DFT results

compound, symmetry, functional, MgZn2O3–MgCd2O3 mixing energy (Cc endmembers as reference) [meV atom⁻¹]
Mg2Zn3CdO6, P1, WC, 11.29